Computed values

With r2SCAN, we obtain for SrAu4In6 (I-42m) an ε2 at 3 eV excluding the intraband (Drude) term of 8.3 and an ε2 at 5 eV excluding the intraband (Drude) term of 3.0.
With r2SCAN, we obtain for SmAlGe (I4_1md) an ε2 at 3 eV excluding the intraband (Drude) term of 13 and an ε2 at 5 eV excluding the intraband (Drude) term of 11.
With r2SCAN, we obtain for MgRh2Sb (Fm-3m) an ε2 at 0.5 eV excluding the intraband (Drude) term of 29, an ε2 at 0.75 eV excluding the intraband (Drude) term of 23, an ε2 at 1 eV excluding the intraband (Drude) term of 17, an ε2 at 1.25 eV excluding the intraband (Drude) term of 13, an ε2 at 1.5 eV excluding the intraband (Drude) term of 13 and an ε2 at 2 eV excluding the intraband (Drude) term of 12.
Calculations on La6CS5 (C2/m) with r2SCAN yield an ε2 at 3 eV excluding the intraband (Drude) term of 2.7 and an ε2 at 5 eV excluding the intraband (Drude) term of 4.4.
Calculations on YNi3ZnB (P6/mmm) with r2SCAN yield an ε2 at 3 eV excluding the intraband (Drude) term of 11 and an ε2 at 5 eV excluding the intraband (Drude) term of 6.4.
Calculations on W3NiP4 (Pm) with r2SCAN yield an ε2 at 3 eV excluding the intraband (Drude) term of 17 and an ε2 at 5 eV excluding the intraband (Drude) term of 14.
Calculations on CaPd6Au6 (Immm) with r2SCAN yield an ε2 at 3 eV excluding the intraband (Drude) term of 10 and an ε2 at 5 eV excluding the intraband (Drude) term of 5.1.
Calculations on FeCoRh4Ga2 (P4/mmm) with r2SCAN yield an ε2 at 3 eV excluding the intraband (Drude) term of 22 and an ε2 at 5 eV excluding the intraband (Drude) term of 6.5.
Calculations on Fe3In2S2 (R-3m) with r2SCAN yield an ε2 at 3 eV excluding the intraband (Drude) term of 7.9 and an ε2 at 5 eV excluding the intraband (Drude) term of 6.8.
With r2SCAN, we obtain for SrPd2SnSb (P4/nmm) an ε2 at 0.5 eV excluding the intraband (Drude) term of 47, an ε2 at 0.75 eV excluding the intraband (Drude) term of 33, an ε2 at 1 eV excluding the intraband (Drude) term of 23, an ε2 at 1.25 eV excluding the intraband (Drude) term of 18, an ε2 at 1.5 eV excluding the intraband (Drude) term of 17 and an ε2 at 2 eV excluding the intraband (Drude) term of 8.2.
With r2SCAN, we obtain for BaCoGa3 (Pm-3m) an ε2 at 3 eV excluding the intraband (Drude) term of 21 and an ε2 at 5 eV excluding the intraband (Drude) term of 5.3.
With r2SCAN, we obtain for CuZnSe2 (Cm) an ε2 at 0.5 eV excluding the intraband (Drude) term of 32, an ε2 at 0.75 eV excluding the intraband (Drude) term of 16, an ε2 at 1 eV excluding the intraband (Drude) term of 9.4, an ε2 at 1.25 eV excluding the intraband (Drude) term of 5.6, an ε2 at 1.5 eV excluding the intraband (Drude) term of 2.9 and an ε2 at 2 eV excluding the intraband (Drude) term of 1.1.
Calculations on YPtAl2 (Cmcm) with r2SCAN yield an ε2 at 0.5 eV excluding the intraband (Drude) term of 27, an ε2 at 0.75 eV excluding the intraband (Drude) term of 27, an ε2 at 1 eV excluding the intraband (Drude) term of 21, an ε2 at 1.25 eV excluding the intraband (Drude) term of 15, an ε2 at 1.5 eV excluding the intraband (Drude) term of 18 and an ε2 at 2 eV excluding the intraband (Drude) term of 23.
Calculations on Pt9Zn2Sb (P4/mmm) with r2SCAN yield an ε2 at 3 eV excluding the intraband (Drude) term of 19 and an ε2 at 5 eV excluding the intraband (Drude) term of 7.2.
Calculations on Ca4MgZnGa2 (R-3m) with r2SCAN yield an ε2 at 3 eV excluding the intraband (Drude) term of 6.9 and an ε2 at 5 eV excluding the intraband (Drude) term of 4.2.
Calculations on LaMgNiGa2 (Imm2) with r2SCAN yield an ε2 at 0.5 eV excluding the intraband (Drude) term of 60, an ε2 at 0.75 eV excluding the intraband (Drude) term of 51, an ε2 at 1 eV excluding the intraband (Drude) term of 30, an ε2 at 1.25 eV excluding the intraband (Drude) term of 25, an ε2 at 1.5 eV excluding the intraband (Drude) term of 19 and an ε2 at 2 eV excluding the intraband (Drude) term of 18.
With r2SCAN, we obtain for HfTiSn (P-62m) an ε2 at 3 eV excluding the intraband (Drude) term of 17 and an ε2 at 5 eV excluding the intraband (Drude) term of 8.0.
Calculations on MnCu2Al3 (P4/mmm) with r2SCAN yield an ε2 at 3 eV excluding the intraband (Drude) term of 17 and an ε2 at 5 eV excluding the intraband (Drude) term of 7.2.
With r2SCAN+rVV10, we obtain for Rb3AuPo (P63/m) an ε2 at 3 eV excluding the intraband (Drude) term of 3.3 and an ε2 at 5 eV excluding the intraband (Drude) term of 5.7.
Calculations on Pd6BeSb2 (P-62m) with r2SCAN yield an ε2 at 0.5 eV excluding the intraband (Drude) term of 78, an ε2 at 0.75 eV excluding the intraband (Drude) term of 28, an ε2 at 1 eV excluding the intraband (Drude) term of 39, an ε2 at 1.25 eV excluding the intraband (Drude) term of 27, an ε2 at 1.5 eV excluding the intraband (Drude) term of 26 and an ε2 at 2 eV excluding the intraband (Drude) term of 17.
With r2SCAN+rVV10, we obtain for TlAg3MnSe4 (P-43m) an ε2 at 0.5 eV excluding the intraband (Drude) term of 7.0, an ε2 at 0.75 eV excluding the intraband (Drude) term of 5.9, an ε2 at 1 eV excluding the intraband (Drude) term of 6.7, an ε2 at 1.25 eV excluding the intraband (Drude) term of 5.4, an ε2 at 1.5 eV excluding the intraband (Drude) term of 4.4 and an ε2 at 2 eV excluding the intraband (Drude) term of 3.9.
Calculations on La3AlC (Pm-3m) with r2SCAN yield an ε2 at 0.5 eV excluding the intraband (Drude) term of 31, an ε2 at 0.75 eV excluding the intraband (Drude) term of 25, an ε2 at 1 eV excluding the intraband (Drude) term of 21, an ε2 at 1.25 eV excluding the intraband (Drude) term of 23, an ε2 at 1.5 eV excluding the intraband (Drude) term of 22 and an ε2 at 2 eV excluding the intraband (Drude) term of 18.
With r2SCAN, we obtain for Li2CuAl2 (R-3m) an ε2 at 0.5 eV excluding the intraband (Drude) term of 6.5, an ε2 at 0.75 eV excluding the intraband (Drude) term of 2.3, an ε2 at 1 eV excluding the intraband (Drude) term of 2.7, an ε2 at 1.25 eV excluding the intraband (Drude) term of 4.4, an ε2 at 1.5 eV excluding the intraband (Drude) term of 6.8 and an ε2 at 2 eV excluding the intraband (Drude) term of 22.
With r2SCAN, we obtain for Sr2Ag2Al (Fdd2) an ε2 at 3 eV excluding the intraband (Drude) term of 3.9 and an ε2 at 5 eV excluding the intraband (Drude) term of 3.6.